Computed values

formula  system  functional  remark  result
indium- and gadolinium-codoped wurtzite AlN, with 8.33% and 8.33% of cation sites occupied, respectively  zero pressure, one Al40In4Gd4N48 SQS  r2SCAN+rVV10  -  mean Born effective charge of Al (perpendicular to c) 2.58 e; mean Born effective charge of Al (along c) 2.70 e; mean Born effective charge of In (perpendicular to c) 2.69 e; mean Born effective charge of In (along c) 2.92 e; mean Born effective charge of Gd (perpendicular to c) 3.16 e; mean Born effective charge of Gd (along c) 3.36 e
tetragonal (P42/nmc) HfO2 with Al on 3.12% of the cation sites, Sc on 3.12% of the cation sites and compensating vacancies on 1.56% of the O sites  stress-free, one quasi-random Hf30AlScO63 cell  r2SCAN+rVV10  the tetragonal cell is distorted, and is tetragonal only on average  mean Born effective charge of Al 2.92 e; mean Born effective charge of Hf 5.19 e; mean Born effective charge of Sc 3.93 e; mean Born effective charge of O -2.58 e